Simulation summary

[r2SCAN+rVV10] HfO₂(-111) (monoclinic, clean surface), surface O atom (bonded to 3 Hf, and to Sn of the adsorbate; 0.4 Å below the adsorbate-free surface's top heavy atom) beside intact adsorbed Sn(NMe2)4, θ = 0.76 nm⁻²: min. O-Hf bond distance = 2.15 Å, largest bonded O–Hf distance = 2.34 Å, O–Sn bond length to the adsorbate = 2.41 Å